Q: What does PBEsol give for Se substituting for As (site 1 of 3) in GaAl6As7 (space group R3) (1 in 28) (remark: doubtful)?
A: The substitution energy is 0.23 eV.

Q: What does r2SCAN+D3(BJ)-ATM give for Si substituting for C (next to 6 Ti) in HfTiGaC (space group P-3m1) (1 in 8)?
A: The substitution energy is 2.84 eV.

Task: estimate the HSE06 result for Co substituting for Cu in ScPd2Cu (space group P4/mmm) (1 in 8).
Answer: substitution energy 0.75 eV

Task: estimate the PBEsol result for a Re atom occupying an In lattice site (Re_In) in orthorhombic InS (1 out of 16).
Answer: substitution energy 2.34 eV

Task: estimate the PBEsol result for a Zr atom occupying a La lattice site (Zr_La) in tetragonal LaTiPO (space group P4/nmm) (1 out of 8).
Answer: substitution energy 1.00 eV

Task: estimate the rVV10 result for a Cd atom occupying a Sn lattice site (Cd_Sn) in α-SnO (space group P4/nmm) (1 out of 16).
Answer: substitution energy 1.02 eV

Task: estimate the PBEsol result for Au substituting for Ru in RuSn2 (space group I4/mcm) (1 in 8).
Answer: substitution energy -0.12 eV

Task: estimate the r²SCAN result for a Mn atom occupying a Ta lattice site (Mn_Ta) in cubic Laves phase TaCr2 (1 out of 8).
Answer: substitution energy 0.79 eV

Task: estimate the PBEsol result for Si substituting for As (next to 2 Ga and 2 In) in In3GaAs3Sb (space group Pmm2) (1 in 12) (remark: doubtful).
Answer: substitution energy 1.11 eV

Q: What does TPSS give for an Al atom occupying a Ge lattice site (Al_Ge) (site 2 of 6) in monoclinic ordered Sn0.3Ge0.6Si0.1 (space group Cm) (1 out of 18) (remark: doubtful: it includes the strain energy of another functional's geometry)?
A: The substitution energy is 0.14 eV.

Q: What does r²SCAN give for a Ca atom occupying a Ti lattice site (Ca_Ti) in beta-Al2TiO5 (1 out of 6)?
A: The substitution energy is 5.82 eV.

Q: What does MACE-MPA-0 (machine-learned potential) give for a Bi atom occupying a Mg lattice site (Bi_Mg) in orthorhombic MgCuSnS4 (space group Imma) (1 out of 4)?
A: The substitution energy is 1.14 eV.

Q: What does HSE06 give for N substituting for P (site 3 of 5) in In6Al2P5As3 (space group P1) (1 in 10) (remark: doubtful: it includes the strain energy of another functional's geometry)?
A: The substitution energy is 1.44 eV.

Q: What does PBEsol give for a Sb atom occupying a Te lattice site (Sb_Te) (next to 5 Ba and 1 Ca) in orthorhombic ordered Ba0.75Ca0.25Te (space group Cmmm) (1 out of 16)?
A: The substitution energy is 2.46 eV.

Task: estimate the PBEsol result for a Zr atom occupying a Sn lattice site (Zr_Sn) in orthorhombic Ca2SnO4 (space group Pbam) (1 out of 4).
Answer: substitution energy -4.83 eV

Task: estimate the PET-MAD-S 1.6 (machine-learned potential) result for an Ag atom occupying a Cu lattice site (Ag_Cu) (site 2 of 2) in tetragonal Cu3SbTe4 (space group I-42m) (1 out of 12).
Answer: substitution energy 0.21 eV

Task: estimate the PET-OMAD-S (machine-learned potential) result for Ag substituting for Rh in RhPdCuIn (space group F-43m) (1 in 8).
Answer: substitution energy 0.45 eV

Task: estimate the PBEsol result for a vanadium atom occupying a Ta lattice site in rhombohedral Ti3TaC2N2 (space group R-3m) (1 out of 4).
Answer: substitution energy 0.42 eV

Q: What does r²SCAN give for an Ir atom occupying a Rh lattice site (Ir_Rh) in tetragonal RhCo4Al5 (space group P4/mmm) (1 out of 4) (remark: doubtful)?
A: The substitution energy is -0.26 eV.

Task: estimate the r²SCAN result for Al substituting for Ni (site 2 of 2) in Sc4CoNi3 (space group P4/mmm) (1 in 12) (remark: doubtful).
Answer: substitution energy 0.25 eV

Q: What does HSE06 give for a Sn atom occupying an Al lattice site (Sn_Al) (next to 12 Al) in rhombohedral Cu2Al5 (space group R-3m) (1 out of 35)?
A: The substitution energy is 1.00 eV.

Q: What does HSE06 give for a Se atom occupying an As lattice site (Se_As) in tetragonal ordered ScP0.5As0.5 (space group P4/mmm) (1 out of 8) (remark: doubtful: it includes the strain energy of another functional's geometry)?
A: The substitution energy is -1.05 eV.

Task: estimate the LDA result for a Pt atom occupying an Ir lattice site (Pt_Ir) in tetragonal TaIrNiZn (space group I-4m2) (1 out of 8) (remark: doubtful: it includes the strain energy of another functional's geometry).
Answer: substitution energy 0.13 eV

Task: estimate the r2SCAN+rVV10 result for a Co atom occupying a Fe lattice site (Co_Fe) in triclinic FeAsO4 (space group P-1) (1 out of 10).
Answer: substitution energy 1.50 eV

Task: estimate the r2SCAN+D3(BJ)-ATM result for a N atom occupying a S lattice site (N_S) (site 1 of 4) in hexagonal WMo2SnS8 (space group P-6m2) (1 out of 24).
Answer: substitution energy 1.96 eV

Task: estimate the HSE06 result for C substituting for P (9-fold site) in MgCo6P4 (space group P-6m2) (1 in 12).
Answer: substitution energy 3.52 eV

Q: What does PBEsol give for an Ag atom occupying a Pt lattice site (Ag_Pt) in tetragonal PtNi3CuAl3 (space group P4mm) (1 out of 4)?
A: The substitution energy is 1.23 eV.

Q: What does SG4 give for P substituting for N (site 2 of 2) in Zr8Al4CN3 (space group P-3m1) (1 in 9) (remark: doubtful: it includes the strain energy of another functional's geometry)?
A: The substitution energy is 2.03 eV.

Q: What does HSE06 give for a Mo atom occupying a W lattice site (Mo_W) in tetragonal Ti3WAl2 (space group P4/mmm) (1 out of 4)?
A: The substitution energy is -0.28 eV.

Q: What does r²SCAN give for an Au atom occupying a Zn lattice site (Au_Zn) in tetragonal ordered Cd0.5Zn0.5SiAs2 (space group I-4) (1 out of 8)?
A: The substitution energy is 1.36 eV.

Q: What does MACE-MPA-0 (machine-learned potential) give for a Pt atom occupying a Cu lattice site (Pt_Cu) (site 2 of 2) in triclinic MgCu2Zn10 (space group P-1) (1 out of 4) (remark: doubtful)?
A: The substitution energy is -1.05 eV.

Task: estimate the MS1 result for a Mn atom occupying a Fe lattice site (Mn_Fe) in tetragonal FeAl3Si2 (space group I4cm) (1 out of 4).
Answer: substitution energy 0.37 eV